DFT results

With r2SCAN+rVV10, we obtain for GaK2As2 [P21/c, No. 14] a mean Bader basin volume (K) of 23.3 Å³, a mean Bader basin volume (Ga) of 22.2 Å³ and a mean Bader basin volume (As) of 42.0 Å³.
With r2SCAN meta-GGA, we obtain for Rh5V3 [Cmmm, No. 65] a mean Bader basin volume (V) of 9.5 Å³ and a mean Bader basin volume (Rh) of 15.9 Å³.
Calculations on Al2Ag3F9 [R-3c, No. 167] with r2SCAN meta-GGA yield a mean Bader basin volume (Ag) of 18.0 Å³, a mean Bader basin volume (Al) of 3.0 Å³ and a mean Bader basin volume (F) of 12.2 Å³.
Calculations on ZrHg3Te2Br6 [C2/m, No. 12] with r2SCAN+rVV10 yield a mean Bader basin volume (Hg) of 28.4 Å³, a mean Bader basin volume (Zr) of 12.7 Å³, a mean Bader basin volume (Te) of 35.5 Å³ and a mean Bader basin volume (Br) of 36.1 Å³.
With r2SCAN meta-GGA, we obtain for Ca2Au5Ge3 [Ibam] a mean Bader basin volume (Ca) of 14.4 Å³, a mean Bader basin volume (Au) of 24.7 Å³ and a mean Bader basin volume (Ge) of 18.0 Å³.
Calculations on Tc2Lu5O12 [C2/m, No. 12] with r2SCAN meta-GGA yield a mean Bader basin volume (Lu) of 11.9 Å³, a mean Bader basin volume (Tc) of 9.6 Å³ and a mean Bader basin volume (O) of 13.1 Å³.
Calculations on Pt6FeV [P4/mmm, No. 123] with r2SCAN meta-GGA yield a mean Bader basin volume (V) of 9.1 Å³, a mean Bader basin volume (Fe) of 9.6 Å³ and a mean Bader basin volume (Pt) of 16.5 Å³.
Calculations on Cd7(HPO4)2(PO4)2(SeO3)2 [P21/c] with r2SCAN meta-GGA yield a mean Bader basin volume (Cd) of 15.1 Å³, a mean Bader basin volume (H) of 1.4 Å³, a mean Bader basin volume (P) of 2.8 Å³, a mean Bader basin volume (Se) of 16.5 Å³ and a mean Bader basin volume (O) of 15.2 Å³.
With r2SCAN meta-GGA, we obtain for Rh12SrB6 [R-3m, No. 166] a mean Bader basin volume (Sr) of 17.6 Å³, a mean Bader basin volume (Rh) of 14.8 Å³ and a mean Bader basin volume (B) of 7.5 Å³.
With r2SCAN+rVV10, we obtain for GaBr3 (gallium bromide) [P21/c, No. 14] a mean Bader basin volume (Ga) of 13.2 Å³ and a mean Bader basin volume (Br) of 37.7 Å³.
Calculations on Rb2Ti4H3F21 [P-1] with r2SCAN meta-GGA yield a mean Bader basin volume (Rb) of 25.8 Å³, a mean Bader basin volume (Ti) of 6.6 Å³, a mean Bader basin volume (H) of 1.1 Å³ and a mean Bader basin volume (F) of 16.1 Å³.
With r2SCAN meta-GGA, we obtain for V8Tl2O21 [C2/m, No. 12] a mean Bader basin volume (Tl) of 27.5 Å³, a mean Bader basin volume (V) of 6.7 Å³ and a mean Bader basin volume (O) of 14.1 Å³.
With r2SCAN+rVV10, we obtain for Tl3LaAc2Te6 [C2/m] a mean Bader basin volume (Tl) of 33.4 Å³, a mean Bader basin volume (La) of 24.1 Å³, a mean Bader basin volume (Ac) of 27.7 Å³ and a mean Bader basin volume (Te) of 47.9 Å³.
With r2SCAN meta-GGA, we obtain for Cu2Ca2Sr [P4/mbm, No. 127] a mean Bader basin volume (Sr) of 31.0 Å³, a mean Bader basin volume (Ca) of 18.0 Å³ and a mean Bader basin volume (Cu) of 36.5 Å³.
With r2SCAN meta-GGA, we obtain for Y12Co6In [Im-3] a mean Bader basin volume (Y) of 20.2 Å³, a mean Bader basin volume (Co) of 26.4 Å³ and a mean Bader basin volume (In) of 47.9 Å³.
With r2SCAN meta-GGA, we obtain for Cu3In2GaSe6 [C2] a mean Bader basin volume (Cu) of 15.5 Å³, a mean Bader basin volume (In) of 21.0 Å³, a mean Bader basin volume (Ga) of 15.2 Å³ and a mean Bader basin volume (Se) of 30.0 Å³.
Calculations on Cs5SbS4F2 [Amm2] with r2SCAN+rVV10 yield a mean Bader basin volume (Cs) of 38.8 Å³, a mean Bader basin volume (Sb) of 19.5 Å³, a mean Bader basin volume (S) of 39.7 Å³ and a mean Bader basin volume (F) of 18.9 Å³.
Calculations on InZnAu2 [P4mm, No. 99] with r2SCAN meta-GGA yield a mean Bader basin volume (Au) of 21.8 Å³, a mean Bader basin volume (Zn) of 13.4 Å³ and a mean Bader basin volume (In) of 16.9 Å³.
Calculations on orthorhombic perovskite yttrium orthoscandate with r2SCAN meta-GGA yield a mean Bader basin volume (Y) of 12.5 Å³, a mean Bader basin volume (Sc) of 8.1 Å³ and a mean Bader basin volume (O) of 13.5 Å³.
Calculations on Sc2Pd5Si3 [Cmc21] with r2SCAN meta-GGA yield a mean Bader basin volume (Sc) of 10.7 Å³, a mean Bader basin volume (Pd) of 18.7 Å³ and a mean Bader basin volume (Si) of 13.7 Å³.
Calculations on Ni7CaSr2B2 [R-3m, No. 166] with r2SCAN meta-GGA yield a mean Bader basin volume (Sr) of 17.0 Å³, a mean Bader basin volume (Ca) of 11.8 Å³, a mean Bader basin volume (Ni) of 15.1 Å³ and a mean Bader basin volume (B) of 8.2 Å³.
With r2SCAN+rVV10, we obtain for Rb3Ba2PaS6 [C2/m] a mean Bader basin volume (Rb) of 29.5 Å³, a mean Bader basin volume (Ba) of 27.7 Å³, a mean Bader basin volume (Pa) of 19.1 Å³ and a mean Bader basin volume (S) of 36.3 Å³.
Calculations on AuAg8Ca3 [R3m, No. 160] with r2SCAN meta-GGA yield a mean Bader basin volume (Ca) of 14.7 Å³, a mean Bader basin volume (Ag) of 22.3 Å³ and a mean Bader basin volume (Au) of 27.9 Å³.
With r2SCAN+rVV10, we obtain for LaBaSb2S6 [P21/c, No. 14] a mean Bader basin volume (Ba) of 26.1 Å³, a mean Bader basin volume (La) of 20.2 Å³, a mean Bader basin volume (Sb) of 22.9 Å³ and a mean Bader basin volume (S) of 27.3 Å³.
Calculations on ZnAuV [Cmcm, No. 63] with r2SCAN meta-GGA yield a mean Bader basin volume (V) of 11.8 Å³, a mean Bader basin volume (Au) of 20.7 Å³ and a mean Bader basin volume (Zn) of 12.8 Å³.
With r2SCAN+rVV10, we obtain for AcNaRb2Br6 [P21/c, No. 14] a mean Bader basin volume (Rb) of 29.4 Å³, a mean Bader basin volume (Na) of 9.5 Å³, a mean Bader basin volume (Ac) of 25.2 Å³ and a mean Bader basin volume (Br) of 44.8 Å³.
Calculations on W2Tl2O7 [P21/c, No. 14] with r2SCAN meta-GGA yield a mean Bader basin volume (Tl) of 27.2 Å³, a mean Bader basin volume (W) of 9.0 Å³ and a mean Bader basin volume (O) of 13.8 Å³.
With r2SCAN meta-GGA, we obtain for Fe8Zr3Mg [R3m, No. 160] a mean Bader basin volume (Mg) of 5.7 Å³, a mean Bader basin volume (Zr) of 14.7 Å³ and a mean Bader basin volume (Fe) of 15.7 Å³.
With r2SCAN+rVV10, we obtain for C5H6N2O2S [P-1, No. 2] a mean Bader basin volume (C) of 7.3 Å³, a mean Bader basin volume (H) of 5.2 Å³, a mean Bader basin volume (O) of 17.2 Å³, a mean Bader basin volume (N) of 12.7 Å³ and a mean Bader basin volume (S) of 31.0 Å³.
With r2SCAN meta-GGA, we obtain for Y3Mg2Pd4 [C2/m] a mean Bader basin volume (Y) of 17.0 Å³, a mean Bader basin volume (Mg) of 7.3 Å³ and a mean Bader basin volume (Pd) of 31.4 Å³.
Calculations on K4TeO5 [I4] with r2SCAN meta-GGA yield a mean Bader basin volume (K) of 20.0 Å³, a mean Bader basin volume (Te) of 11.4 Å³ and a mean Bader basin volume (O) of 17.5 Å³.
Calculations on La3Ge3Si2 [Cmcm, No. 63] with r2SCAN meta-GGA yield a mean Bader basin volume (La) of 23.8 Å³, a mean Bader basin volume (Ge) of 25.5 Å³ and a mean Bader basin volume (Si) of 22.9 Å³.